[HISS] interstitial H near the interface of SiO2 on the polar faces of Al0.25Ga0.75N, N-face (000-1) Al0.25Ga0.75N/SiO2 interface 2, 2.6 Å on the Al0.25Ga0.75N side, bonded to 1 N in charge state +1, to 3 Al in charge state -1 (remark: one site in one model; a metastable level in HSE06; the H stays a proton, with its electrons on the stack's own atoms; the same calculation in HSE06 missed its lab check): +1/0 CTL relative to the Al0.25Ga0.75N VBM = 4.34 eV
[HISS] N_3≡As configuration, As substituting for the dangling-bond Si, near the interface of Si3N4 on the polar Al0.25Ga0.75N faces, N-face (000-1) Al0.25Ga0.75N/a-Si3N4 interface 2, 1.0 Å into the Si3N4 (remark: one site in one model; includes a wider rearrangement of the stack; the same calculation in HSE06 missed its lab check): -1/-2 CTL relative to the Al0.25Ga0.75N VBM = 4.06 eV
[DFT (r2SCAN)] an N vacancy near the interface of Al2O3 on Al0.25Ga0.75N(0001), 3.5 Å into the Al0.25Ga0.75N from interface 2, the N face, (000-1), of Al0.25Ga0.75N against Al2O3, at a site bonded to 4 Ga (remark: one site in one model; a metastable level in HSE06; not converged with the cell's size; the same calculation in HSE06 missed its lab check): +3/+2 CTL relative to the Al0.25Ga0.75N VBM = 0.58 eV